Crystal & Space group & Case & Functional & Remark & Energy of substitution [eV] \\
\hline
ordered Si$_{0.5}$Ge$_{0.25}$Sn$_{0.25}$ & R3m & P$_{Si}$ center (next to 1 Ge and 3 Sn), 1 in 14 & DFT-PBEsol & doubtful: it includes the strain energy of another functional's geometry & 0.0 \\